At the r2SCAN+rVV10 level, In_3 on clean Ge(100)-p(2×2) with buckled dimers (lowest flat-lying form) (remark: may include a change of the surface itself) shows a minimum In–In distance within the cluster of 2.93 Å, a minimum distance to surface Ge atoms of 2.71 Å, a net Bader charge of the cluster of 1.00 e, a sum of the Hirshfeld spin moments of the cluster atoms of 0.0 Bohr magnetons and a metal–support adhesion energy of the whole cluster, with the free cluster held in its adsorbed shape (positive if bound) of 5.90 eV.

According to transition-state theory on r2SCAN+rVV10, the reaction OH* + HCOOH → O2CH* + H2O (surface group's replacement) on hydroxylated rutile SnO₂(110) at terminal and bridging OH coverages of 4.7 and 4.7 per nm² (1.29 nm² cell) (remark: not checked against measurements; sensitive to the slab's thickness) has a log k (base 10, s⁻¹) referenced to the adsorbed state, T = 300 °C of 3.3 and a log k (base 10, s⁻¹) referenced to the adsorbed state, T = 400 °C of 4.6.

According to PBE0-D3(BJ)//ωB97X-D3(BJ), the gas-phase reaction Hf(N(CH3)2)3Cp + Si(NH2)4 → Hf(N(CH3)2)2(NH2)Cp + Si(NH2)3(N(CH3)2) (second reactant: a molecular model of an amino group; surface modeled: silicon nitride) (remark: not checked against measurements) has a 298 K reaction enthalpy of 2.6 kJ/mol.

According to harmonic transition-state theory on RPBE//rev-vdW-DF2, the cleavage of SiH₄* into SiH₃* and H* on the (111) face of rhodium predosed with 2.5 Me-amd per square nanometre (1.57 nm² cell, Me-amd: N,N'-dimethylacetamidinate) (remark: it may split as it lands; the path may rise further; only an estimate, as no saddle converged) has a decadic logarithm of the forward rate coefficient in s⁻¹ at 200 °C of 5.7, a decadic logarithm of the forward rate coefficient in s⁻¹ at 300 °C of 6.7 and a decadic logarithm of the forward rate coefficient in s⁻¹ at 400 °C of 7.4.